Computed values

At the WC level, Hf<sub>3</sub>Zn<sub>2</sub> (110) [P4/mmm] (9.1 Å thin film) shows a work function Φ of 3.69 eV. According to DFT-PBEsol, a (100) slab of HfWTi<sub>2</sub>O<sub>8</sub> (~10 Å thick ({100} of the parent tetragonal lattice)) has a work function Φ of 4.84 eV. According to DFT-PBEsol, Ti<sub>5</sub>Au<sub>2</sub>Al (100) [I4/mmm] (4.0 Å thin film) has a work function Φ of 3.93 eV. According to DFT-PBEsol, a (110) film of RhCu4Al5 (about 9 Å thick ({310} on the underlying cubic axes), with Co for the outermost Cu) has a work function Φ of 4.26 eV. According to DFT (r2SCAN), CaC2-type cerium dicarbide (110) (10.5 Å thin film) has a work function Φ of 2.46 eV. Experimentally, CeC2 (I4/mmm) has a work function of 2.49 eV. At the hybrid DFT (HSE06) level, Mg<sub>4</sub>RhAu<sub>2</sub>Ag (11-20) [R-3m] (4.5 Å thin film) shows a work function Φ of 3.72 eV. At the hybrid DFT (HSE06) level, the (110) surface of BaCa2Mg [P4mm] (8.7 Å film) shows a work function Φ of 2.61 eV. According to DFT-PBEsol, CaCuP<sub>2</sub> (100) [Cmcm] (10.2 Å thin film) has a work function Φ of 3.89 eV. At the vdW-DF level, the (110) face of tetrataenite (FeNi) (10.5 Å thin film) shows a work function Φ of 4.42 eV. According to DFT-PBEsol, fluorite protactinium(IV) oxide (111) (12.5 Å thin film) has a work function Φ of 2.63 eV. At the DFT (r2SCAN) level, a (110) slab of Y<sub>3</sub>Pt<sub>2</sub>Ni (film thickness ~12 Å, {110}-oriented with respect to the parent cubic axes, Ir in place of the outermost Pt) shows a work function Φ of 3.36 eV. At the hybrid DFT (HSE06) level, Mn<sub>4</sub>CuAl<sub>5</sub> (110) [P4/mmm] (3.9 Å thin film) (remark: doubtful) shows a work function Φ of 4.32 eV.